compound & symmetry & system & functional & remark & result \\
\hline
Ru4Ba11KH24O3F & Pm & - & Meep, on r2SCAN with the gap of HSE06 & - & extinction ratio of the wire grid at 193 nm 44.6 dB; wire-grid transmittance T at λ = 193 nm 27 % \\
Ag7Y2O2Br7Cl2 & P4/nmm & - & Meep, on r2SCAN with the gap of HSE06 & - & extinction ratio of the wire grid at 193 nm 28.9 dB; wire-grid transmittance T at λ = 193 nm 28 % \\
lead tin oxide (PbSnO3) & R-3 & gap: G0W0, wavelength: 193, period: 100, width: 30, height: 150 & Meep, on r2SCAN+rVV10 with the gap of G0W0@r2SCAN & - & extinction ratio of the wire grid at 193 nm 44.1 dB; wire-grid transmittance T at λ = 193 nm 27 % \\
Ga2Mg2TeSeBr4 & R3m & gap: HSE06, wavelength: 193, period: 100, width: 30, height: 150 & Meep, on r2SCAN+rVV10 with the gap of HSE06 & - & extinction ratio of the wire grid at 193 nm 32.7 dB; wire-grid transmittance T at λ = 193 nm 29 % \\
Ni2MnS3 & R-3c & - & Meep, on r2SCAN with the gap of HSE06 & - & extinction ratio of the wire grid at 193 nm 37.1 dB; wire-grid transmittance T at λ = 193 nm 25 % \\
magnesium zirconium tantalum nitride (Mg5ZrTa2N8) & C2/m & - & Meep, on r2SCAN with the gap of HSE06 & - & extinction ratio of the wire grid at 193 nm 30.3 dB; wire-grid transmittance T at λ = 193 nm 30 % \\
sodium zirconium sulfide (Na2ZrS3) & C2/m & gap: HSE06, wavelength: 193, period: 100, width: 30, height: 150 & Meep, on r2SCAN with the gap of HSE06 & - & extinction ratio of the wire grid at 193 nm 26.6 dB; wire-grid transmittance T at λ = 193 nm 28 % \\
magnesium zinc nitride (Mg9Zn3N8) & P4/mmm & - & Meep, on r2SCAN with the gap of HSE06 & - & extinction ratio of the wire grid at 193 nm 35.1 dB; wire-grid transmittance T at λ = 193 nm 29 % \\
ZrCdTe2I2 & P-3m1 & gap: HSE06, wavelength: 193, period: 100, width: 30, height: 150 & Meep, on r2SCAN+D4 with the gap of HSE06 & - & extinction ratio of the wire grid at 193 nm 30.3 dB; wire-grid transmittance T at λ = 193 nm 27 % \\
strontium gallium niobium oxide (Sr2GaNbO6) & I4/m & gap: HSE06, wavelength: 193, period: 100, width: 30, height: 150 & an index that was given by hand & a lower bound, with an index that was given by hand & extinction ratio of the wire grid at 193 nm 64.4 dB \\
AlIn18Zn5O5N19 & Pm & - & Meep, on r2SCAN+rVV10 with the gap of HSE06 & - & extinction ratio of the wire grid at 193 nm 48.7 dB; wire-grid transmittance T at λ = 193 nm 28 % \\
titanium vanadium oxide (Ti2VO6) & P4_2/mnm & - & Meep, on r2SCAN+U with the gap of HSE06 & - & extinction ratio of the wire grid at 193 nm 31.6 dB; wire-grid transmittance T at λ = 193 nm 27 % \\
Y2AsBr2 & R-3m & gap: HSE06, wavelength: 193, period: 100, width: 27, height: 150 & Meep, on r2SCAN & - & extinction ratio of the wire grid at 193 nm 41.7 dB; wire-grid transmittance T at λ = 193 nm 34 % \\
potassium platinum sulfide (KPt2S3) & R-3m & - & Meep, on r2SCAN with the gap of HSE06 & - & extinction ratio of the wire grid at 193 nm 38.3 dB; wire-grid transmittance T at λ = 193 nm 29 % \\
Ag3YOIBr3 & P4/nmm & - & Meep, on r2SCAN with the gap of HSE06 & - & extinction ratio of the wire grid at 193 nm 45.1 dB; wire-grid transmittance T at λ = 193 nm 28 % \\
Zr2ON2 & Ibca & - & Meep, on r2SCAN with the gap of HSE06 & - & extinction ratio of the wire grid at 193 nm 34.1 dB; wire-grid transmittance T at λ = 193 nm 24 % \\
LiNbO3-type TiZnO3 & - & - & Meep, on r2SCAN with the gap of HSE06 & - & extinction ratio of the wire grid at 193 nm 40.6 dB; wire-grid transmittance T at λ = 193 nm 28 % \\
indium gallium nitride (In2GaN3) & Cmc2_1 & - & Meep, on r2SCAN+rVV10 with the gap of HSE06 & - & extinction ratio of the wire grid at 193 nm 38.6 dB; wire-grid transmittance T at λ = 193 nm 25 % \\
Ti3MgLa2Ba2O12 & R-3 & - & Meep, on r2SCAN with the gap of HSE06 & - & extinction ratio of the wire grid at 193 nm 32.3 dB; wire-grid transmittance T at λ = 193 nm 30 % \\
mercury vanadium oxide (HgV2O6) & C2/m & gap: HSE06, wavelength: 193, period: 100, width: 30, height: 150 & Meep, on r2SCAN with the gap of HSE06 & - & extinction ratio of the wire grid at 193 nm 39.9 dB; wire-grid transmittance T at λ = 193 nm 26 % \\
dysprosium titanium niobium oxide (DyTiNbO6) & P2_1/c & - & Meep, on r2SCAN with the gap of HSE06 & - & extinction ratio of the wire grid at 193 nm 35.5 dB; wire-grid transmittance T at λ = 193 nm 22 % \\
GeSb4Te4 & P-3m1 & - & Meep, on r2SCAN+D4 & - & extinction ratio of the wire grid at 193 nm 11.2 dB; wire-grid transmittance T at λ = 193 nm 23 % \\
Nb2TiCaBa4O12 & R-3m & gap: G0W0, wavelength: 193, period: 100, width: 30, height: 150 & Meep, on r2SCAN with the gap of G0W0@r2SCAN & - & extinction ratio of the wire grid at 193 nm 35.4 dB; wire-grid transmittance T at λ = 193 nm 23 % \\
aluminum vanadium tungsten oxide (AlVWO6) & P4_2nm & - & Meep, on r2SCAN+U with the gap of HSE06 & - & extinction ratio of the wire grid at 193 nm 28.3 dB; wire-grid transmittance T at λ = 193 nm 28 % \\